Calculated properties

r²SCAN+rVV10 predicts that rock-salt AlN co-doped with 25 at.% Zn and 8.33 at.% Mo (cation basis) (no applied stress, one SQS realization with cell contents Al32Zn12Mo4N48) has a volume per cation site of 17.82 Å³.

LAK on r²SCAN geometries gives an O atom (bonded to 3 In and 1 Ga; 3.24 Å from the defect) at an O vacancy (charge +2; the missing O was bonded to 1 In and 2 Ga; nearest metals In at 2.1 Å, Ga at 2.2 Å, Ga at 2.4 Å, Ga at 3.0 Å and Ga at 3.7 Å) in amorphous ternary oxide containing indium and gallium in a mole ratio of 1 to 2 (remark: such values missed their lab check; a learned potential made the glass; includes a lasting rearrangement of the glass) a quadrupole coupling C_Q of ¹⁷O of -2.75 MHz.

DD-PBE0 on HSE06 geometries predicts that Hg on Si's site in β-Si3N4 (P63/m) (charge +1, spin 3/2, about C1 symmetry, nucleus: Si with 4 N at 1.71 to 1.75 Å, 4.2 Å from the atom with the most spin, mean of 2 alike) (remark: the ground state is unsure) has a net spin on the atom (in its Voronoi cell) of -0.003 electrons.

r²SCAN+rVV10 predicts that an NbOI2-type monolayer of NbOFCl (Cl and F on alternate bridges, with the metals paired across Cl) (in a form with the cell's two metals shifted opposite ways, on its own relaxed lattice) (remark: not checked against measurements) has an energy relative to the polar form of -18.07 meV per 8-atom cell.

r²SCAN with semicore states gives an O atom (bonded to 2 In and 2 Ga at 2.04 to 2.19 Å) in amorphous ternary oxide containing indium and gallium in a mole ratio of 2 to 1 (sample 6, generated by quenching, no defect introduced) (remark: such values missed their lab check; a learned potential made the glass) a quadrupole coupling C_Q of ¹⁷O of 1.53 MHz.

ωB97X-D3(BJ) gives the gas-phase insertion MoHCp(CO)3 + SiH2 → Mo(SiH3)Cp(CO)3 a Mo-H distance (reacting bond in the first reactant) of 1.70 Å, a Mo-H Mayer bond order (reacting bond in the first reactant) of 0.72 and a Hirshfeld charge on the Mo in the first reactant of 0.30 e.

ωB97M-V//ωB97X-D3(BJ) predicts that the product complex of the gas-phase ligand exchange Cu(dmap)2 + SiH(CH3)3 → CuH(dmap) + Si(CH3)3(OCH(CH2N(CH3)2)(CH3)) (doublet; dmap: 1-dimethylamino-2-propoxide) (remark: not checked against measurements) has an enthalpy at 298 K relative to the separated reactants of -58.6 kJ/mol.

r2SCAN gives C at a vacancy of Al near Al on Zr's site in Zr4Al3 (P6/mmm) (replacing one 2d Zr atom) (remark: another form may be the real one) a relaxation volume (189-site supercell) of -14.4 Å³ and a distance from the defect atom to the nearest Al atom of 2.20 Å.

harmonic transition-state theory on rev-vdW-DF2 predicts that Si3H8* → SiH3SiH2SiH2* + H* on Si/Ti-terminated Ti5Si3(0001) (remark: this method missed its lab check on barriers; the program warned about an electronic state; it probably has a faster way to split) has a log10 of the forward rate constant in s⁻¹ (200 °C) of 9.9, a log10 of the forward rate constant in s⁻¹ (300 °C) of 10.3, a log10 of the forward rate constant in s⁻¹ (400 °C) of 10.6 and a log10 of the reaction probability per collision from the gas (300 °C) of 0.0.

optB88-vdW on rev-vdW-DF2 geometries gives an ordered monolayer of the sulfonic acid C8H18O3S (R-SO3H → RSO3* + H*, R = octyl, H* on a surface anion) on bare (001) surface of the monoclinic polymorph of ZrO2 (3.73 × 10¹⁴ molecules/cm², 1 per cell) (remark: this kind of calculation missed its lab check; such changes were mostly too negative; the surface may rebuild to a lower form) a change in work function on coating (the step in the vacuum level, with no band bending) of -0.97 eV.

DLPNO-CCSD(T)/CBS//B3LYP-D4 plus ωB97M-V/SMD solvation predicts that OH⁻ attack on an In(OH)2(H2O)-PH2 cluster representing InP with In–P bond rupture in aqueous medium (no additional explicit waters, 1 M etchant, hydrolysis path) (remark: this method missed its lab check; the metal has fewer neighbors than in many solids, so may react far more easily than its film; the metal may hold too few waters; with so few waters the barrier may be far off; ωB97M-V's barriers on metals are below measured ones) has a Gibbs energy barrier at 25 °C (largest rise from the reactants or any minimum reached first) of 106.0 kJ/mol and a log10 of the Eyring rate per bond in s⁻¹ (25 °C, 1 mol/L of etchant) of -5.8.

PW6B95-D3(BJ)//ωB97X-D3(BJ) predicts that the gas-phase ligand exchange SiHF3 + BH3 → SiH2F2 + BH2F (remark: not checked against measurements) has a reaction enthalpy at 298 K of 4.7 kJ/mol.

transition-state theory on RPBE gives a single Co atom adsorbed on the Ni(111) surface at a biaxial tensile strain of 1.5% (remark: not checked against measurements; only a scale, as the barrier is under 3 kT) a rate per path of hopping in the easiest direction (250 °C) of 2.5e+11 s⁻¹ and a rate per path of hopping in the easiest direction (400 °C) of 4.2e+11 s⁻¹.

harmonic transition-state theory on optB88-vdW//rev-vdW-DF2 predicts that the reaction SiClN(CH3)2* → SiN(CH3)2* + Cl* on Ni/Si-terminated NiSi(010) (axes b < a < c) (remark: the same calculation in rev-vdW-DF2 missed its lab check on barriers) has a log10 of the forward rate constant in s⁻¹ (200 °C) of 5.2, a log10 of the forward rate constant in s⁻¹ (300 °C) of 6.5, a log10 of the forward rate constant in s⁻¹ (400 °C) of 7.5 and a log10 of the backward rate constant in s⁻¹ (300 °C, per site at unit coverages) of 7.2.

r2SCAN predicts that the 12 O atoms (those within 4 Å of the defect) at an O vacancy (charge +2; the missing O was bonded to 1 In, 1 Ga and 1 Zn; nearest metals Ga at 1.8 Å, Zn at 2.1 Å, In at 2.4 Å, Zn at 3.3 Å and In at 3.4 Å) in amorphous In-Ga-Zn oxide (In:Ga:Zn = 5:1:3) (remark: not checked against measurements; a learned potential made the glass; without the cell's charged background, about 0.2 eV higher per unit of positive charge) has a mean initial-state O 1s binding-energy shift (relative to the same atoms without the defect) of 0.04 eV.

HSE06 on r²SCAN geometries gives an O atom (bonded to 2 In and 2 Zn; 2.81 Å from the defect) at interstitial H (charge -1; as H on metal; nearest metals Zn at 1.7 Å, Ga at 1.8 Å, In at 2.6 Å, Ga at 3.0 Å and Zn at 3.0 Å) in amorphous 2:1:3 indium-gallium-zinc oxide (remark: such values missed their lab check; a learned potential made the glass; usually not the lowest form at this charge) a quadrupole coupling C_Q of ¹⁷O of -3.17 MHz.

HSE06 ΔSCF on r²SCAN+rVV10 geometries gives a surface Si atom (bonded to O and 2 C; 1.4 Å below the adsorbate-free surface's top heavy atom) beside reacted atomic H (turned into CH4 (with CH3 from the slab, with no bond to the surface)) on α-cristobalite SiO2(101) with OSiMe3 and OH coverages of 2.4 and 2.4 nm⁻² (surface coverage 0.61 nm⁻²) (remark: its lab check passed, but had no case like this; one of several forms of this termination; other products may be lower) a core-level Si 2p3/2 binding energy (from the vacuum level of the adsorbate-free surface, calibrated to one measured line) of 106.15 eV and a core-level Si 2p3/2 binding-energy shift (relative to the substrate's own line) of -1.72 eV.

HSE06 gives a zirconium substitutional on hafnium complexed with a titanium substitutional on hafnium in m-HfO2 (charge -1, spin 1/2, about C1 symmetry, nucleus: Hf with 7 O at 2.05 to 2.25 Å, 3.41 Å from the atom with the most spin) a net spin on the atom (in its Voronoi cell) of 0.003 electrons and a net d spin on the atom (in its PAW sphere) of 0.002 electrons.

r²SCAN with HSE06 band edges gives an antimony substitutional on gallium in AlGa7As8 (F-43m) (ordered alloy structure, 4a position with 4 bonds to As averaging 2.46 Å in the host, growth conditions minimizing the defect formation energy, μ − μ(element) = 0 eV for Sb and -0.9 eV for Ga) (remark: not checked against measurements) a formation energy with Fermi level at valence band top (charge +2) of 0.15 eV, a formation energy with Fermi level at valence band top (charge +1) of 0.86 eV, a formation energy with Fermi level at valence band top (charge 0) of 2.02 eV and a formation energy with Fermi level in mid gap of 1.60 eV.

r2SCAN gives an O vacancy with 2 N in place of 2 O beside it near the interface of amorphous Al2O3 on β-Ga2O3(-201) (at a depth of 1.1 Å inside the β-Ga2O3, measured from interface 1) (remark: one site in one model; the same calculation in HSE06 missed its lab check) a transition level above valence band of β-Ga2O3 (0/-2) of 2.32 eV.

rev-vdW-DF2 gives SiCl2I2 on Co/Si-terminated CoSi2(110) a shortest bond from adsorbate I to surface Co of 2.68 Å, a longest Cl-Si bond length within the adsorbate of 2.05 Å and a Si-I bond length within the adsorbate of 2.50 Å.

RPBE + harmonic transition-state theory on rescaled r²SCAN geometries and vibrations gives I_i diffusion in RuSi (Pm-3m) (I replacing Si at rest, the Si atom kicked out, gas reference I2 at 1 bar, dilute, no compounds formed) (remark: not checked against measurements; the small cell strains the interstitial, raising its energy; the small cell strains the saddle, raising its energy; one saddle of the network is mostly a move of host atoms, with an assumed prefactor) a log10 of the permeability in atoms/(m s) (100 °C) of -162.6, a log10 of the permeability in atoms/(m s) (400 °C) of -82.4 and a log10 of the permeability in atoms/(m s) (800 °C) of -45.2.

r²SCAN+rVV10 predicts that a single W adatom on Ir(111) under 1.5% of biaxial compression has a distance to the nearest Ir atom (at the easiest hop's saddle) of 2.28 Å, a height above the clean surface's outermost atom (at the easiest hop's saddle) of 1.79 Å, a Bader charge (at the easiest hop's saddle) of 0.83 e and a magnitude of its Hirshfeld spin moment (at the easiest hop's saddle) of 0.00 μB.

HSE06-D3(BJ)//r²SCAN+rVV10 gives the reaction H2S(g) → SH* + H* (dissociative adsorption; SH goes to the Ga atom and H to the As atom) at two bonded surface atoms (bare Ga and bare As) on clean (111)A surface of GaAs with 2×2 reconstruction (cell cross-section 1.66 nm² parallel to the surface) (remark: r2SCAN+rVV10 missed its lab check on barriers) an activation barrier (from the adsorbed state) of 0.71 eV, a transition-state energy (relative to the separated reactants) of 0.21 eV and a reverse barrier of 0.94 eV.

r²SCAN+rVV10 predicts that perovskite (BaTiO3)_8 containing 1 Ba-site La and 1 O-site N (lowest-energy configuration found, relaxed to zero stress, space group Cm) (remark: not checked against measurements) has a share of O in the valence band edge of 0.47, a share of N in the valence band edge of 0.39, a share of Ti in the valence band edge of 0.10, a share of Ti in the conduction band edge of 0.92 and a share of O in the conduction band edge of 0.06.

RPBE on r²SCAN geometries gives Zr migration by the vacancy mechanism in Al3Sc (Pm-3m) (starting from Zr on Al's site and a vacancy of Al, whose lowest pair has Zr moved to Sc's site) (remark: not checked against measurements; an upper bound; activation energies built on it missed their lab check) a migration barrier (in all three dimensions) of 1.47 eV and a top of the highest hop in which the guest moves (above the lowest guest-vacancy pair) of 0.89 eV.

TASK on r²SCAN+rVV10 geometries gives 2H-MoTe2 (P63/mmc) with a substitutional Br_Te density of 5.4×10²⁰ cm⁻³ (2.08% of the Te sublattice) (bulk vdW solid, neutral dopant array, undoped-host lattice parameters from r2SCAN+rVV10, site point group m, SOC off) (remark: not checked against measurements; another form is close in energy, and other methods may prefer it) a share of the conduction band edge on Br of 1.1 % and a spin splitting of the conduction band edge (minority minus majority) of 0.040 eV.

HSE06 gives a sulfur substitutional on nitrogen complexed with a calcium substitutional on aluminum in wurtzite AlN (charge +1, spin 1/2, about Cs symmetry, nucleus: Ca with 4 N at 2.16 to 2.47 Å and 1 S at 2.47 Å, part of the defect, 2.18 Å from the atom with the most spin) a quadrupole coupling eQVzz/h of ⁴³Ca of 3.53 MHz, a field-gradient asymmetry η of 0.65, a net spin on the atom (in its Voronoi cell) of 0.046 electrons, a net s spin on the atom (in its PAW sphere) of 0.002 electrons, a net p spin on the atom (in its PAW sphere) of 0.016 electrons and a net d spin on the atom (in its PAW sphere) of 0.029 electrons.

r²SCAN-D4//ωB97X-D3(BJ) gives the gas-phase abstraction Nb(N(CH3)2)5 + CH3 → Nb(CH3NCH2)(N(CH3)2)4 + CH4 (remark: the same calculation in ωB97M-V missed its lab check on activation energies) an activation enthalpy at 298 K (from separated reactants, doublet path) of 12.4 kJ/mol.

ωB97M-V//r²SCAN+rVV10 predicts that the ligand transfer F* + NbCl5 → Cl* + NbFCl4, which hands Cl to the added Al atom (originally bonded to 5 F) on α-AlF3(01-12) with one extra AlF3 formula unit (simulation cell with a 1.92 nm² cross-section parallel to the surface) (remark: r2SCAN+rVV10 missed its lab check on barriers; a higher saddle may lie on the way; a lower path may exist; a more strongly bound state lies off this path; the barrier may be largely the molecule's release from another site) has an overall barrier (largest rise from any state to a later one, desorption included) of 1.81 eV.

ωB97X-D3(BJ) predicts that gaseous Cu(Me-amd)2⁻ (singlet, rearranged, anion of: bis(N,N'-dimethylacetamidinato)copper) has a zero-point energy of 7.139 eV.

LAK on r²SCAN geometries predicts that an In atom (with a share of the trapped electrons; neighbours O at 2.05, 2.21 and 2.22 Å; nearest metal Zn at 2.71 Å; 3.73 Å from the defect) at interstitial H (charge -1; as a hydroxyl; nearest metals In at 2.7 Å, Zn at 2.7 Å, Zn at 2.7 Å, Ga at 2.9 Å and Zn at 3.0 Å) in amorphous In-Ga-Zn oxide (In:Ga:Zn = 2:1:2) (remark: such values missed their lab check, which had only other elements; a learned potential made the glass; metals trap two of the electrons, and in HSE06 such forms are almost never as stable as charge +1; includes a lasting rearrangement of the glass) has a quadrupole coupling C_Q of ¹¹⁵In of -428 MHz and a field-gradient asymmetry η of 0.39.